{"compound": "intermetallic Hf2Ti2Ru", "space_group": "R-3m", "method": "SCAN+rVV10", "volume [Å³/atom]": 17.6}
{"compound": "yttrium zirconium arsenide YZrAs2", "space_group": "R-3m", "method": "TM", "density of states within about 0.2 eV of the Fermi level [states/eV per atom]": 0.417, "mean Fermi velocity [10⁵ m/s]": 5.898}